r²SCAN run on ZrCuZn [P-62m] finished: Cu–Zn nearest-neighbor distance = 2.50 Å, Zr–Cu nearest-neighbor distance = 2.74 Å
r2SCAN+U run on Ba2CrSbO6 [#225] finished: magnetization M = 0.00 μB/atom
r2SCAN+rVV10 run on C3H7BaN3O3S3 [#14] finished: 5p orbital population per Ba atom (occupied states) = 6.0, mean energy of the filled barium 5p states measured from the valence band edge = -11.22 eV, 2p orbital population per C atom (occupied states) = 2.0, mean energy of the filled carbon 2p states measured from the valence band edge = -6.15 eV, 2p orbital population per O atom (occupied states) = 5.0, mean energy of the filled oxygen 2p states measured from the valence band edge = -4.87 eV
r2SCAN shifted to the HSE06 gap run on NaCuCl2 [#62] finished: refractive index n (λ → ∞) = 1.71, electronic dielectric constant = 2.91, index of refraction n for 589 nm light = 1.74, zero-frequency electronic birefringence Δn(0) = 0.065, 589 nm birefringence = 0.065, νd = 35
r²SCAN run on TiAl5 [P6322] finished: ε2^inter(0.5 eV) = 107, ε2^inter(0.75 eV) = 69, ε2^inter(1 eV) = 48, ε2^inter(1.25 eV) = 47, ε2^inter(1.5 eV) = 38, ε2^inter(2 eV) = 28
r2SCAN+rVV10 run on Cs2IrCl6 [#225] finished: Ir–Cl nearest-neighbor distance = 2.34 Å, Cs–Cl nearest-neighbor distance = 3.58 Å
r²SCAN run on K2CdCr2O8·2H2O [#2] finished: rate of change of the band gap with pressure = -9.3 meV/GPa, calculated dE_g/d ln V = 0.31 eV, calculated dE_g^dir/d ln V = -0.08 eV, bulk modulus of elasticity = 33.8 GPa
r²SCAN run on Pm2TbYN4 [#10] finished: electron effective mass m* = 0.17 m₀
r²SCAN run on NiAuAs4 [#14] finished: ε2^inter(3 eV) = 23, ε2^inter(5 eV) = 6.7
r2SCAN+U run on NiSn(SO4)2 [#12] finished: ΔEf = -1.52 eV atom⁻¹
r²SCAN run on Ca2Ni3Ge2 [#51] finished: ε2^inter(0.5 eV) = 54, ε2^inter(0.75 eV) = 28, ε2^inter(1 eV) = 25, ε2^inter(1.25 eV) = 31, ε2^inter(1.5 eV) = 24, ε2^inter(2 eV) = 14
r²SCAN run on SrCu(HF2)F4 [#2] finished: H–F nearest-neighbor distance = 1.15 Å, Cu–F nearest-neighbor distance = 1.75 Å, Sr–F nearest-neighbor distance = 2.49 Å